{"compound": "tungsten oxytrichloride", "space_group": "#44", "method": "r²SCAN+D4", "formation enthalpy [eV per atom]": -1.47, "lab value": "WOCl3 (phase not stated): formation enthalpy -694.1 kJ/mol (single crystal)"}
{"compound": "strontium nitride bromide", "space_group": "#166", "method": "r2SCAN", "theoretical EP at the smallest direct gap [eV]": 0.51}
{"compound": "Zr₃P", "space_group": "#82", "method": "r2SCAN", "crystallographic density Dx [g/cc]": 6.37, "ΔE vs. competing phases [meV per atom]": 27, "crystal binding energy relative to isolated atoms [eV per atom]": 6.03, "density of states at the Fermi level [per eV per atom]": 0.57}
{"compound": "Mg₂VN₃", "space_group": "#36", "method": "an independent-particle absorption spectrum (r²SCAN, shifted to HSE06's gap)", "high-frequency dielectric constant ε∞ in the independent-particle approximation": 5.70, "Abbe number": 13.5, "polarization anisotropy of the absorption onset [eV]": 0.29, "theoretical absorption onset offset E_onset − Eg [eV]": 0.38}
{"compound": "Ag₂ZnCl₆", "space_group": "#1", "method": "r²SCAN+rVV10", "crystallographic density Dx [g/cc]": 3.94, "ΔE vs. competing phases [meV per atom]": 33, "crystal binding energy relative to isolated atoms [eV per atom]": 2.59}
{"compound": "NaGeP", "space_group": "#160", "method": "r2SCAN", "crystallographic density Dx [g/cc]": 3.20, "ΔE vs. competing phases [meV per atom]": 24, "crystal binding energy relative to isolated atoms [eV per atom]": 3.12}
{"compound": "LiB₃", "space_group": "#127", "method": "r2SCAN", "formation enthalpy [eV per atom]": -0.28}
{"compound": "rhodium ditelluride", "space_group": "#12", "method": "r2SCAN", "electrical resistivity of a square nanowire 8 nm wide at 300 K (r2SCAN) [μΩ cm]": 59.0}
{"compound": "Dy2Tl5In", "space_group": "Amm2", "method": "r2SCAN", "formation enthalpy [eV per atom]": -0.27}
{"compound": "W₂TcAsSe₅", "space_group": "#8", "method": "the Wannier-Mott model (on r²SCAN's masses and permittivity)", "a_exc (Wannier-Mott) [Å]": 15.0, "Eb (Wannier-Mott) [eV]": 0.035}
{"compound": "LaMg2NiIn2", "space_group": "Cmcm", "method": "r2SCAN", "formation enthalpy [eV per atom]": -0.38}
{"compound": "rorisite (calcium fluorochloride)", "space_group": "#129", "method": "r2SCAN", "formation enthalpy [eV per atom]": -3.52}